Task: estimate the RPBE//rev-vdW-DF2 result for CCN* dissociation to CN* and C* over Si-terminated tetragonal MoSi2 (112).
Answer: forward barrier Ea,fwd, referenced to the adsorbed reactant 1.82 eV

Q: What does optB88-vdW//rev-vdW-DF2 give for the H-transfer step from adsorbed CH3NHCH to the Ru(0001) surface, CH3NHCH* → CH3NHC* + H* (remark: the same calculation in rev-vdW-DF2 missed its lab check)?
A: The forward barrier Ea,fwd, referenced to the adsorbed reactant is 0.20 eV.

Q: What does rev-vdW-DF2 give for the elementary step SiBr3I* + * → SiBr2I* + Br* on NbSi2(10-12) with Si termination (remark: this method missed its lab check; only an estimate, as no saddle converged)?
A: The forward barrier Ea,fwd, referenced to the adsorbed reactant is 0.37 eV and the transition-state energy referenced to the vapor-phase reactant is -0.33 eV.

Task: estimate the RPBE//rev-vdW-DF2 result for the reaction cyclo[CH(SiH3)CHCHCHCH]* → cyclo[CH(SiH2)CHCHCHCH]* + H* on Sc/Si-terminated ScSi(010) (axes c < a < b) (remark: the program warned about an electronic state).
Answer: forward barrier Ea,fwd, referenced to the adsorbed reactant 0.30 eV and transition-state energy referenced to the vapor-phase reactant -0.59 eV

Q: What does optB88-vdW//rev-vdW-DF2 give for the Si-transfer step from adsorbed SiSiSi to the Mo(321) surface, SiSiSi* → Si2* + Si* (remark: the same calculation in rev-vdW-DF2 missed its lab check; an adsorbate's atoms are at most weakly bonded to each other)?
A: The forward barrier Ea,fwd, referenced to the adsorbed reactant is 0.33 eV.

Task: estimate the rev-vdW-DF2 result for SiH3N(CH3)2* → SiH2N(CH3)2* + H* on Si-terminated CoSi2(111) with 16.1 Si/nm² preadsorbed (in-plane cell area 1.12 nm²) (remark: this method missed its lab check on clean surfaces' barriers).
Answer: forward barrier Ea,fwd, referenced to the adsorbed reactant 0.45 eV and transition-state energy referenced to the vapor-phase reactant -0.33 eV

Q: What does rev-vdW-DF2 give for the fragmentation of adsorbed Ta(CH3)3 into Ta(CH3)2 and CH3 adspecies on Al-terminated Al3Ta(110) (remark: this method missed its lab check; the saddle has no imaginary mode on a rigid slab)?
A: The forward barrier Ea,fwd, referenced to the adsorbed reactant is 0.65 eV.

Q: What does r2SCAN+rVV10//rev-vdW-DF2 give for the reaction Ti(CH3CH(CH2)CH3)F3* → TiF3* + CH3CH(CH2)CH3* on Al-terminated Al3Ti(110) (remark: the same calculation in rev-vdW-DF2 missed its lab check; the saddle has no imaginary mode on a rigid slab; the program warned about an electronic state)?
A: The forward barrier Ea,fwd, referenced to the adsorbed reactant is 0.86 eV.

Q: What does r2SCAN+rVV10//rev-vdW-DF2 give for the reaction CoO(CH2CHCH2)* → Co(CH2CHCH2)* + O* on Co(0001) (remark: the same calculation in rev-vdW-DF2 missed its lab check)?
A: The forward barrier Ea,fwd, referenced to the adsorbed reactant is 0.49 eV.

Q: What does r2SCAN+rVV10//rev-vdW-DF2 give for the reaction CH3I* → CH3* + I* on Ir(111) (remark: the same calculation in rev-vdW-DF2 missed its lab check)?
A: The forward barrier Ea,fwd, referenced to the adsorbed reactant is 0.50 eV and the transition-state energy referenced to the vapor-phase reactant is -0.76 eV.

Task: estimate the r2SCAN+rVV10//rev-vdW-DF2 result for the ring-to-chain isomerization of adsorbed C6 on Rh(211) (chain-C6: a chain of bare carbon atoms, ring-C6: a ring of bare carbon atoms) (remark: the same calculation in rev-vdW-DF2 missed its lab check; the slab's lower magnetic state isn't used).
Answer: forward barrier Ea,fwd, referenced to the adsorbed reactant 0.68 eV

Task: estimate the r2SCAN+rVV10//rev-vdW-DF2 result for the reaction Co(PF3)* → Co* + PF3* on Co/Si-terminated CoSi(100) (remark: the same calculation in rev-vdW-DF2 missed its lab check; the energy of spin polarization is rev-vdW-DF2's; may be too high, as its change with spin is borrowed; the slab's lower magnetic state isn't used).
Answer: forward barrier Ea,fwd, referenced to the adsorbed reactant 0.66 eV

Q: What does optB88-vdW//rev-vdW-DF2 give for SiClI3* -> SiI3* + Cl* on δ-Ni2Si(100) with Ni termination, in the b < a < c setting (remark: the same calculation in rev-vdW-DF2 missed its lab check; DFT didn't follow the whole path)?
A: The forward barrier Ea,fwd, referenced to the adsorbed reactant is 0.12 eV and the transition-state energy referenced to the vapor-phase reactant is -1.81 eV.

Q: What does optB88-vdW//rev-vdW-DF2 give for the reaction AlH(CH3)Cl* → AlH(CH3)* + Cl* on Al/Co-terminated CoAl(110) (remark: the same calculation in rev-vdW-DF2 missed its lab check)?
A: The forward barrier Ea,fwd, referenced to the adsorbed reactant is 0.08 eV and the transition-state energy referenced to the vapor-phase reactant is -2.57 eV.

Task: estimate the optB88-vdW//rev-vdW-DF2 result for the H-transfer step from adsorbed CHOH to the Ni(111) surface, CHOH* → COH* + H* (remark: the same calculation in rev-vdW-DF2 missed its lab check).
Answer: forward barrier Ea,fwd, referenced to the adsorbed reactant 0.12 eV

Q: What does rev-vdW-DF2 give for the reaction TiI4* → TiI3* + I* on Si-terminated C54-TiSi2(111) precovered with 17.6 Ti per nm² (1.36 nm² cell) (remark: this method missed its lab check on clean surfaces' barriers; an adsorbed state may be short-lived; it may split as it lands)?
A: The forward barrier Ea,fwd, referenced to the adsorbed reactant is 0.16 eV.

Task: estimate the optB88-vdW//rev-vdW-DF2 result for the elementary step *Al(CH3CH(CH2)CH3)2Cl → *Al(CH3CH(CH2)CH3)Cl + *CH3CH(CH2)CH3 over the Al–Rh-terminated RhAl (110) facet (remark: the same calculation in rev-vdW-DF2 missed its lab check; an adsorbate has partly split).
Answer: forward barrier Ea,fwd, referenced to the adsorbed reactant 0.51 eV

Task: estimate the rev-vdW-DF2 result for the reaction Ta(N(CH3)2)5* → Ta(CH3NCH2)(N(CH3)2)4* + H* on Si-terminated TaSi2(10-12) (remark: this method missed its lab check; the barrier may be too low, as DFT didn't follow the whole path).
Answer: forward barrier Ea,fwd, referenced to the adsorbed reactant 0.41 eV and transition-state energy referenced to the vapor-phase reactant -0.58 eV

Task: estimate the optB88-vdW//rev-vdW-DF2 result for the reaction Ti(C6H6)* → Ti* + C6H6* on Al-terminated γ-TiAl(110) (remark: the same calculation in rev-vdW-DF2 missed its lab check).
Answer: forward barrier Ea,fwd, referenced to the adsorbed reactant 2.25 eV

Task: estimate the rev-vdW-DF2 result for the reaction cyclo[CH2CH2CHCHCH]* → CpH* + H* on Si-terminated IrSi(011) (axes b < a < c) (remark: this method missed its lab check).
Answer: forward barrier Ea,fwd, referenced to the adsorbed reactant 1.11 eV

Q: What does rev-vdW-DF2 give for the reaction Al(C2H5)* → Al* + C2H5* on Al-terminated RuAl(100) (remark: this method missed its lab check)?
A: The forward barrier Ea,fwd, referenced to the adsorbed reactant is 0.14 eV.

Q: What does r2SCAN+rVV10//rev-vdW-DF2 give for the reaction Hf(NH2)Cl4* → HfCl4* + NH2* on Hf/N-terminated HfN(100) (remark: the same calculation in rev-vdW-DF2 missed its lab check; the program warned about an electronic state)?
A: The forward barrier Ea,fwd, referenced to the adsorbed reactant is 1.15 eV.

Task: estimate the optB88-vdW//rev-vdW-DF2 result for the elementary step CH2CHCHC* + * → CHCHCHC* + H* on Mo3Si(110) with Si termination (remark: the same calculation in rev-vdW-DF2 missed its lab check).
Answer: forward barrier Ea,fwd, referenced to the adsorbed reactant 0.82 eV

Q: What does RPBE//rev-vdW-DF2 give for the reaction SiBr2Cl2* → SiBr2Cl* + Cl* on Si-terminated Mo5Si3(110) (remark: the reactant is unbound in this method, so this means little)?
A: The forward barrier Ea,fwd, referenced to the adsorbed reactant is 0.76 eV.

Q: What does RPBE//rev-vdW-DF2 give for the reaction CH3CHCH2* → CH3CHCH* + H* on N/Ti-terminated TiN(100) (remark: the reactant is unbound in this method, so this means little)?
A: The forward barrier Ea,fwd, referenced to the adsorbed reactant is 1.31 eV.

Task: estimate the optB88-vdW//rev-vdW-DF2 result for the surface reaction CH2CC(ads) → CH2C(ads) + C(ads) on Ru/Si-terminated, CsCl-structured RuSi(110) (remark: the same calculation in rev-vdW-DF2 missed its lab check).
Answer: forward barrier Ea,fwd, referenced to the adsorbed reactant 1.59 eV

Q: What does rev-vdW-DF2 give for Ir(CH3)(CO)3(a) → Ir(CO)3(a) + CH3(a), IrAl(110), Al/Ir termination (remark: this method missed its lab check)?
A: The forward barrier Ea,fwd, referenced to the adsorbed reactant is 1.02 eV.

Q: What does optB88-vdW//rev-vdW-DF2 give for SiF2N(CH3)2(ads) → N(CH3)2(ads) + SiF2(ads) on Si-terminated t-WSi2(112) (remark: the same calculation in rev-vdW-DF2 missed its lab check)?
A: The forward barrier Ea,fwd, referenced to the adsorbed reactant is 0.64 eV.